Calculated properties

crystal	symmetry	case	expt.	method	remark	result
Mn3Rh2Pt	P-3m1	-	-	DFT (r2SCAN)	-	wavenumber of the lowest-lying optical phonon at the Brillouin zone centre (negative if imaginary) 74.42 cm^-1
Fe-Co-In-Ga compound Fe4Co8InGa3	Pm-3m	-	-	DFT (PBEsol)	-	enthalpy of formation -0.1 eV atom⁻¹
Pd2Ge (palladium germanide)	P31m	Pb_Ge defect (site 1 of 2), 1 in 9	-	DFT (LDA)	doubtful: it includes the strain energy of another functional's geometry	energy of substitution 1.9 eV
Hf-Co-Ga compound HfCo2Ga	P63/mmc	neutral Ga_i defect, 32-atom cell, from the pure elements	-	DFT (r2SCAN)	doubtful: the cells may be in different spin or electronic states, so their differences needn't come from the stated change	formation energy -2.5 eV
Cr2B	I4/mcm	Fe substituting for Cr, 1 in 16	-	vdW-DF2	-	density of states N(E) averaged over approximately EF ± 0.4 eV 0.906 states/eV per atom
Pt5Ag4	I4/mmm	-	-	DFT (r2SCAN)	-	average volume per atom 16 A^3/atom
Mg-Ta-Rh compound MgTaRh2	P4/mmm	(110) surface, 6.4 Å film	-	hybrid DFT (HSE06)	-	work function Φ 4.5 eV
YAgCuIn	F-43m	-	-	OFR2	-	density of states N(E) averaged over approximately EF ± 0.4 eV 0.370 states/eV per atom
Sc2I3 (scandium iodide)	C2/m	Ti_Sc defect (4-fold site), 8.33% Ti	-	r2SCAN+D3(BJ)	-	length of lattice vector a 18.30 angstrom; b-axis length 3.851 angstrom; lattice parameter c 10.36 angstrom; mean distance between the dopant and its 4 nearest neighbours 2.830 angstrom; ΔV_atom/V_atom -1.003 %
La3Rh9B2Sb	P-3m1	Cl_B defect, 1 in 4	-	SevenNet-0 (machine-learned potential)	-	energy of substitution 3.0 eV
MoAl2	Cmcm	(001) surface, 9.2 Å film	bulk MoAl2 (phase not stated): band gap 0 eV (metallic, no gap)	r2SCAN+D3(BJ)	-	theoretical VBM–CBM gap 0.0 eV
SnGeTe3	Ima2	-	-	DFT (PBEsol)	-	enthalpy of formation -0.1 eV atom⁻¹
LiBaInCl6 (lithium barium indium chloride)	P312	-	-	DFT (PBEsol)	-	Hill shear modulus 9.82 GPa; Young's modulus (Voigt–Reuss–Hill average) 26.23 GPa; single-crystal elastic constant C11 41.70 GPa; single-crystal elastic constant C12 20.79 GPa; single-crystal elastic constant C13 20.28 GPa
GdAu2In	Fm-3m	-	-	DFT (PBEsol)	-	density of states N(E) averaged over approximately EF ± 0.2 eV 0.469 states/eV per atom; average electron speed at the Fermi level 7.651 10⁵ m/s; spin polarisation of the electronic states near the Fermi level -24.78 %; max. atomic spin moment ms 6.992 μ_B
Pt-Pd compound Pt8Pd	-	film, in (110) orientation,, about 12 Å thick ({100} on the underlying cubic axes), with Ru for the outermost Pt	-	DFT (r2SCAN)	-	theoretical VBM–CBM gap 0.0 eV
KTaO3 (potassium tantalum oxide)	Cmmm	neutral V_K defect, 30-atom cell, from the pure elements	-	MACE-MPA-0+D3(BJ) (machine-learned potential)	-	formation energy 3.3 eV